DFT results

With the study of a defect (r2SCAN, against HSE06's band edges), we obtain for interstitial hydrogen in Be3SeS2 (Pmc2_1) a mid-gap defect formation energy in the most favourable chemical-potential limit of 2.12 eV.

With the study of a defect (r2SCAN+rVV10, against HSE06's band edges), we obtain for germanium-site copper in hexagonal Bi2Ge2Te5 a mid-gap defect formation energy in the most favourable chemical-potential limit of 0.13 eV.